When the gas-phase dissociative ionization e⁻ + SrCp2 → SrCp⁺ + Cp + 2 e⁻ is calculated with ωB97M-V//ωB97X-D3(BJ) (remark: not checked against measurements), the E_th (thermochemical, 0 K) is 8.68 eV. When an O atom (neighbours Zn at 1.96 Å (which has 5 O), In at 2.11 Å (6 O), In at 2.13 Å (3 O); 3.06 Å from the defect) at an O vacancy holding one H (charge -1; as H on metal; the missing O was bonded to 3 In and 1 Zn; nearest metals In at 1.7 Å, In at 2.0 Å, In at 2.3 Å, In at 3.5 Å and In at 3.9 Å) in non-crystalline In–Ga–Zn oxide with [In]:[Ga]:[Zn] = 10:1:1 is calculated with HSE06 ΔSCF on r2SCAN geometries (remark: not checked against measurements; a learned potential made the glass; it may ionize in a larger cell; metals trap two of the electrons, and in HSE06 such forms are almost never as stable as charge +1; without the cell's charged background, about 0.2 eV higher per unit of positive charge), the ΔE_B(O 1s) with respect to the pristine-film O average is -0.39 eV.